Compound  System  Method  Remark  In 1s binding energy shift without final-state effects, relative to the In average in the defect-free film [eV]
amorphous InGaZnO$_4$ with a low mass density of 5.53 g cm⁻³  In atom (neighbours O at 2.08, 2.10, 2.19, 2.20, 2.21 and 2.56 Å; nearest metal In at 3.26 Å), sample 5, generated by quenching, no defect introduced  r²SCAN  not checked against measurements; a learned potential made the glass  -0.39